Compound  Space group  Theory  Remark  CBM effective mass [m_0]
ordered PbS<sub>0.2</sub>Se<sub>0.6</sub>Te<sub>0.2</sub>  R3m  HSE06  doubtful  0.15
BaSrPdPtH8  Cm  LDA  -  0.31
ordered Cs<sub>0.5</sub>Rb<sub>0.5</sub>AuF<sub>4</sub>  Imm2  WC  doubtful  2.43
Ga1 Ge1 Na1  P6<sub>3</sub>/mmc  EV93  -  0.39
Ga3 In3 S2 Se1 Te3  P1  rVV10  doubtful: the gap is so narrow that the bands may be inverted  0.19
Ag2 Ba1 S3 Se1 Si1  P1  LDA  -  0.23
Ba1 Mg1 Se1 Te1  Pm  TASK  -  0.61
ordered Sr<sub>0.5</sub>Ca<sub>0.5</sub>SnTe<sub>0.5</sub>S<sub>1.5</sub>  Pm  vdW-DF2  -  0.39